Ta substituting for Ti in ScTiNi4Al2 in P4/mmm (1 in 4) was studied in HSE06, where its D(E) averaged from about 0.4 eV below to about 0.4 eV above E$_{F}$ equals 0.439 states/eV per atom. Mg4YAu5 in P4/mmm was studied in r²SCAN, where its D(E) averaged from about 0.4 eV below to about 0.4 eV above E$_{F}$ equals 0.346 states/eV per atom. MgScAu$_{4}$Zn$_{2}$ in R-3m was studied in r²SCAN, where its D(E) averaged from about 0.4 eV below to about 0.4 eV above E$_{F}$ equals 0.331 states/eV per atom. Within HSE06, PtSnTe in Pca2$_{1}$ is found to have a D(E) averaged from about 0.4 eV below to about 0.4 eV above E$_{F}$ of 0.074 states/eV per atom. Neutral boron at an interstitial site in Sc$_{2}$HfIr$_{2}$ in P-3m1 (supercell size: 45 atoms) was studied in rev-vdW-DF2, where its D(E) averaged from about 0.4 eV below to about 0.4 eV above E$_{F}$ equals 0.594 states/eV per atom. Within r2SCAN+SOC, silver-site zinc in BaSr$_{2}$Ag$_{6}$ in P6/mmm (sublattice concentration 1/18) is found to have a D(E) averaged from about 0.4 eV below to about 0.4 eV above E$_{F}$ of 0.419 states/eV per atom. Hf6HgBi2 in P-62m was studied in LDA, where its D(E) averaged from about 0.4 eV below to about 0.4 eV above E$_{F}$ equals 0.586 states/eV per atom. A neutral C vacancy (next to 3 Al and 3 Ta) in Al4Ta2C5 in C2/m (33-atom cell) was studied in HSE12, where its D(E) averaged from about 0.4 eV below to about 0.4 eV above E$_{F}$ equals 0.106 states/eV per atom. A neutral yttrium vacancy (4-fold site) in Y$_{4}$Ag in I4/mmm (supercell size: 25 atoms) was studied in GGA-PBEsol, where its D(E) averaged from about 0.4 eV below to about 0.4 eV above E$_{F}$ equals 1.366 states/eV per atom. Gallium-site cadmium in Ba$_{2}$Pt$_{5}$Ga$_{4}$ in Fmmm (sublattice concentration 1/12) was studied in r²SCAN, where its D(E) averaged from about 0.4 eV below to about 0.4 eV above E$_{F}$ equals 0.359 states/eV per atom. Within vdW-DF2, Rh$_{2}$Al$_{5}$ in P6$_{3}$/mmc is found to have a D(E) averaged from about 0.4 eV below to about 0.4 eV above E$_{F}$ of 0.181 states/eV per atom. A neutral Mn-on-V antisite in VMnAl2 in P4/mmm (32-atom cell) was studied in r²SCAN (remark: doubtful), where its D(E) averaged from about 0.4 eV below to about 0.4 eV above E$_{F}$ equals 0.512 states/eV per atom, its spin polarisation of the electronic states near the Fermi level equals -22.68 %, its net magnetic moment of the simulation cell (spin only) equals 27.76 Bohr magnetons and its maximum site-projected spin moment equals 3.293 Bohr magnetons. Mg2TiRh4In in P4/mmm was studied in vdW-DF3-opt1, where its D(E) averaged from about 0.4 eV below to about 0.4 eV above E$_{F}$ equals 0.287 states/eV per atom. Within r2SCAN+SOC, a neutral indium vacancy (next to 1 N and 3 P) in In$_{4}$Al$_{2}$N$_{3}$P$_{3}$ in Cm (supercell size: 36 atoms) is found to have a D(E) averaged from about 0.4 eV below to about 0.4 eV above E$_{F}$ of 0.098 states/eV per atom. A neutral carbon vacancy (next to 6 Ti) in HfTi$_{4}$C$_{2}$N$_{3}$ in R3m (supercell size: 40 atoms) was studied in r2SCAN+SOC, where its D(E) averaged from about 0.4 eV below to about 0.4 eV above E$_{F}$ equals 0.331 states/eV per atom. A neutral Al-on-Ti antisite (site 2 of 2) in Ti4GaAlN2 in P-6m2 (32-atom cell) was studied in MS1, where its D(E) averaged from about 0.4 eV below to about 0.4 eV above E$_{F}$ equals 0.391 states/eV per atom.